According to r2SCAN ΔSCF on r2SCAN+rVV10 geometries, a surface W atom (bonded to 10 W, and to Cl of the adsorbate; level with the adsorbate-free surface's top heavy atom; one of 2 alike) beside reacted ClF3 (split into Cl (on W) and 3 × F (on W)) on bare W(110) (coverage 0.88 per nm²) (remark: its lab check passed, but had no case like this; other products may be lower) has a core-level W 4f7/2 binding energy (from the Fermi level, calibrated to one measured line) of 31.20 eV, a core-level W 4f7/2 binding-energy shift (relative to the substrate's own line) of -0.19 eV, an initial-state part of the W 4f7/2 shift (relative to the substrate's own line) of 0.00 eV and a final-state (screening) part of the W 4f7/2 shift (relative to the substrate's own line) of -0.19 eV.